Computed values

Formula; Symmetry; Case; Method; Formation energy [eV]
HfTi3Si2C6; P3m1; neutral Si_{Ti} center (site 3 of 3), relative to the pure elements, supercell of 48 atoms; r2SCAN+D3(BJ)-ATM; 0.7
intermetallic Ta2CuAl5; P4/mmm; neutral V_{Cu} center, relative to the pure elements, supercell of 32 atoms; GAM; 2.8